Q: What does HSE give for As on the P site (next to 6 Rh and 3 Ti) in RhTiP in P31m (1 out of 9)?
A: The density of states N(E) averaged over approximately E_F ± 0.4 eV is 0.385 states/eV per atom.